Simulation summary

| Crystal | System | Functional | Remark | Base-10 logarithm of the reaction probability per incident gas molecule at 300 °C, if not blocked by the layer |
|---|---|---|---|---|
| Co(CO)₃(NO)(ads) → Co(CO)₃(ads) + NO(ads) on the Si-terminated (111) surface of CoSi₂ at a CH₃ precoverage of 5.4 nm⁻² | surface cell area 1.12 nm² | harmonic transition-state theory on RPBE//rev-vdW-DF2 | the surface itself rearranges; any barrier to entering the layer is left out; may be too fast, as any rise to the separated fragments isn't counted | -15.9 |